Computed values

DFT-PBEsol predicts that ZrO2 (polar orthorhombic, No. 29) doped with Mg and Ta on 3.12% and 6.25% of the cation sites respectively (stress-free, Zr29Ta2MgO64 SQS supercell, one configuration) (remark: not checked against measurements) has a direction-averaged optical permittivity of 5.52.
DFT-PBEsol gives monoclinic (P21/c) Hf0.5Zr0.5O2 with Sr on 3.12% of the cation sites and compensating vacancies on 1.56% of the O sites (stress-free, one quasi-random Zr16Hf15SrO63 cell) (remark: not checked against measurements) a direction-averaged optical permittivity of 5.07.
DFT (LDA) predicts that Hf0.5Zr0.5O2 in the tetragonal P42/nmc structure with Gd replacing 6.25% of the cations, charge-balanced by vacancies on 1.56% of the O sites (+1% biaxial strain relative to the polar phase's (001) plane, lowest-energy orientation for this phase, one Hf15Zr15Gd2O63 SQS cell) (remark: not checked against measurements; the tetragonal cell is distorted, and is tetragonal only on average) has a direction-averaged optical permittivity of 5.23.
DFT-PBEsol predicts that polar orthorhombic (Pca21) Hf0.5Zr0.5O2 with Ga on 3.12% of the cation sites and Ta on 3.12% of the cation sites (stress-free, one quasi-random Hf15Zr15GaTaO64 cell) (remark: not checked against measurements) has a direction-averaged optical permittivity of 5.35.
r2SCAN+rVV10 gives Ge-doped tetragonal Hf0.5Zr0.5O2 (P42/nmc) with 6.25% of the cation sites substituted (-1% biaxial strain relative to the polar phase's (111) plane, lowest-energy orientation for this phase, one Hf15Zr15Ge2O64 SQS cell) (remark: not checked against measurements; the tetragonal cell is distorted, and is tetragonal only on average) a direction-averaged optical permittivity of 4.82.
DFT-PBEsol predicts that m-Hf0.5Zr0.5O2 (space group P21/c) with substitutional La at 3.12% and Y at 3.12% of cation sites plus charge-compensating vacancies at 1.56% of O sites (stress-free, Hf15Zr15LaYO63 SQS supercell, one configuration) (remark: not checked against measurements) has a direction-averaged optical permittivity of 5.08.
r2SCAN+rVV10 predicts that tetragonal P42/nmc ZrO2 co-doped with Y on 6.25% of cation sites and F on 3.12% of anion sites (stress-free, Zr30Y2O62F2 SQS supercell, one configuration) (remark: not checked against measurements) has a direction-averaged optical permittivity of 4.97.
r2SCAN+rVV10 gives tetragonal (P42/nmc) ZrO2 with La on 6.25% of the cation sites and F on 3.12% of the anion sites (stress-free, one quasi-random Zr30La2O62F2 cell) (remark: not checked against measurements) a direction-averaged optical permittivity of 5.00.
DFT (LDA) predicts that silicon and titanium co-doped tetragonal-phase ZrO2 (P42/nmc), at 6.25% and 6.25% of cation sites, respectively (stress-free, Zr28Si2Ti2O64 SQS supercell, one configuration) (remark: not checked against measurements; the cell is held, and may deform if free) has a direction-averaged optical permittivity of 5.55.
DFT (r2SCAN) gives the polar Pca2₁ phase of Hf0.25Zr0.75O2 with 12.5 cat.% Y and compensating vacancies on 3.12% of O sites (stress-free, Zr21Hf7Y4O62 SQS supercell, one configuration) (remark: not checked against measurements; a more distorted form of the stress-free polar phase is lower) a direction-averaged optical permittivity of 4.78.
DFT-PBEsol predicts that tetragonal (P42/nmc) ZrO2 with La on 6.25% of the cation sites and V on 6.25% of the cation sites (stress-free, one quasi-random Zr28La2V2O64 cell) (remark: not checked against measurements) has a direction-averaged optical permittivity of 5.62.
r2SCAN+rVV10 predicts that monoclinic (P21/c) HfO2 with Al on 12.5% of cation sites and F on 6.25% of anion sites (stress-free, Hf28Al4O60F4 SQS supercell, one configuration) (remark: not checked against measurements) has a direction-averaged optical permittivity of 4.30.
DFT (LDA) gives m-ZrO2 (space group P21/c) with substitutional La at 12.5% and Ti at 6.25% of cation sites plus charge-compensating vacancies at 3.12% of O sites (stress-free, Zr26La4Ti2O62 SQS supercell, one configuration) (remark: not checked against measurements) a direction-averaged optical permittivity of 5.32.
DFT-PBEsol predicts that polar orthorhombic (Pca21) HfO2 with Zr on 75% of the cation sites, with the dopants filling adjacent cation planes in turn, normal to the polar phase's c axis (stress-free, Zr24Hf8O64 cell) (remark: not checked against measurements) has a direction-averaged optical permittivity of 5.43.
DFT (r2SCAN) gives tetragonal ZrO2 in P42/nmc with Si at 3.12% of the cation sites and uncompensated O vacancies at 1.56% of the O sites (stress-free, Zr31SiO63 SQS supercell, one configuration) (remark: not checked against measurements) a direction-averaged optical permittivity of 5.23.
DFT (r2SCAN) gives monoclinic (P21/c) ZrO2 with Y on 3.12% of the cation sites and F on 1.56% of the anion sites (stress-free, one quasi-random Zr31YO63F cell) (remark: not checked against measurements) a direction-averaged optical permittivity of 4.79.
r2SCAN+rVV10 gives ZrO2 (polar orthorhombic, No. 29) doped with In and Ta on 6.25% and 6.25% of the cation sites respectively (stress-free, Zr28In2Ta2O64 SQS supercell, one configuration) (remark: not checked against measurements) a direction-averaged optical permittivity of 5.07.
DFT-PBEsol gives m-ZrO2 (space group P21/c) with substitutional Y at 12.5% and Ce at 6.25% of cation sites plus charge-compensating vacancies at 3.12% of O sites (stress-free, Zr26Y4Ce2O62 SQS supercell, one configuration) (remark: not checked against measurements) a direction-averaged optical permittivity of 5.21.
r2SCAN+rVV10 gives tetragonal P42/nmc ZrO2 co-doped with Sc on 12.5% of cation sites and F on 6.25% of anion sites (stress-free, Zr28Sc4O60F4 SQS supercell, one configuration) (remark: not checked against measurements) a direction-averaged optical permittivity of 4.90.
r2SCAN+rVV10 gives monoclinic HfO2 (P21/c) (epitaxially strained to the (101) plane of the polar phase at +1% biaxial strain, in its own lowest-energy orientation) (remark: not checked against measurements; the monoclinic phase is strongly distorted) a direction-averaged optical permittivity of 4.50.
r2SCAN+rVV10 gives ZrO2 in the tetragonal P42/nmc structure with Zn replacing 9.38% of the cations, charge-balanced by vacancies on 4.69% of the O sites (stress-free, Zr29Zn3O61 SQS supercell, one configuration) (remark: not checked against measurements; the tetragonal cell is distorted, and is tetragonal only on average) a direction-averaged optical permittivity of 4.93.
hybrid DFT (HSE06) predicts that t-ZrO2 (space group P42/nmc) co-doped with 12.5% Al and 6.25% Si on cation sites plus 3.12% compensating V_O per O site (stress-free, Zr26Al4Si2O62 SQS supercell, one configuration) (remark: not checked against measurements) has a direction-averaged optical permittivity of 4.41.
DFT (LDA) predicts that Ta-doped monoclinic HfO2 (P21/c) with 12.5% of cation sites doped and charge-compensating cation vacancies on 3.12% of cation sites (stress-free, Hf27Ta4O64 SQS supercell, one configuration) (remark: not checked against measurements) has a direction-averaged optical permittivity of 5.08.
DFT-PBEsol predicts that ZrO2 (polar orthorhombic, No. 29) doped with Y and V on 3.12% and 3.12% of the cation sites respectively (stress-free, Zr30YVO64 SQS supercell, one configuration) (remark: not checked against measurements) has a direction-averaged optical permittivity of 5.60.
hybrid DFT (HSE06) predicts that tetragonal (P42/nmc) ZrO2 with Sc on 18.8% of the cation sites and compensating vacancies on 4.69% of the O sites (stress-free, one quasi-random Zr26Sc6O61 cell) (remark: not checked against measurements) has a direction-averaged optical permittivity of 4.60.
r2SCAN+rVV10 predicts that m-phase Hf0.5Zr0.5O2 (P21/c) containing lanthanum at 3.12% and tantalum at 3.12% of all cations (stress-free, Hf15Zr15LaTaO64 SQS supercell, one configuration) (remark: not checked against measurements) has a direction-averaged optical permittivity of 4.77.
r2SCAN+rVV10 predicts that monoclinic HfO2, space group P21/c, doped with aluminum (6.25% of cation sites) and containing 1.56% compensating oxygen vacancies (stress-free, Hf30Al2O63 SQS supercell, one configuration) (remark: not checked against measurements) has a direction-averaged optical permittivity of 4.47.
DFT (LDA) predicts that Hf0.5Zr0.5O2 (polar orthorhombic, No. 29) doped with Sc and Ta on 6.25% and 6.25% of the cation sites respectively (stress-free, Hf14Zr14Sc2Ta2O64 SQS supercell, one configuration) (remark: not checked against measurements) has a direction-averaged optical permittivity of 5.39.
r2SCAN+rVV10 gives tetragonal (P42/nmc) ZrO2 with Si on 6.25% of the cation sites (clamped to the polar phase's (111) plane at -3% biaxial strain, in its own lowest orientation, one quasi-random Zr30Si2O64 cell) (remark: not checked against measurements; the tetragonal cell is distorted, and is tetragonal only on average) a direction-averaged optical permittivity of 4.94.
DFT (r2SCAN) gives monoclinic ZrO2, space group P21/c, doped with barium (6.25% of cation sites) and containing 3.12% compensating oxygen vacancies (stress-free, Zr30Ba2O62 SQS supercell, one configuration) (remark: not checked against measurements) a direction-averaged optical permittivity of 4.81.
hybrid DFT (HSE06) gives Ga,Sc-codoped polar orthorhombic (Pca2_1) ZrO2 with Ga on 6.25% and Sc on 6.25% of the cation sites and compensating vacancies on 3.12% of the O sites (stress-free, Zr28Ga2Sc2O62 SQS supercell, one configuration) (remark: not checked against measurements; the polar phase is strongly distorted) a direction-averaged optical permittivity of 4.54.
DFT (LDA) gives tetragonal (P42/nmc) ZrO2 with Al on 12.5% of the cation sites and compensating vacancies on 3.12% of the O sites, with the dopants filling adjacent cation planes in turn, normal to the polar phase's a axis (stress-free, Zr28Al4O62 cell) (remark: not checked against measurements) a direction-averaged optical permittivity of 5.26.